Calculated properties

1. EuIrP (space group P213), 193Ir Mössbauer spectrum: r2SCAN meta-GGA Ir Mössbauer isomer shift with respect to iridium metal 1.04 mm/s